Within transition-state theory on HSE06//r2SCAN+rVV10 with r2SCAN+rVV10's prefactor, one Pd atom on an otherwise adsorbate-free monoclinic HfO2(-111) slab (remark: the same calculation in r2SCAN+rVV10 missed its lab check on barriers) is found to have a rate constant k_hop(25 °C) per path, easiest direction of 600000 s⁻¹, a rate constant k_hop(100 °C) per path, easiest direction of 1.4e+07 s⁻¹, a rate constant k_hop(250 °C) per path, easiest direction of 4.9e+08 s⁻¹ and a rate constant k_hop(400 °C) per path, easiest direction of 3.6e+09 s⁻¹.